First-principles data

Al5InN6 [P31m] (-1.5% biaxial strain in the (0001) plane) was studied in DFT-HSE06, where its calculated band gap equals 4.3 eV. Experiment gives AlP (F-43m) a band gap of 2.45 eV (300 K, indirect). wurtzite aluminum monophosphide was studied in DFT-r2SCAN, where its calculated band gap equals 2.3 eV.